Computed values

arsenic selenide (space group R-3m) (+3.6% biaxial strain in the (0001) plane) was studied in rev-vdW-DF2, where its E_strain equals 18.66 meV atom⁻¹ and its avg. in-plane stress (+ = tension) equals 3.459 GPa.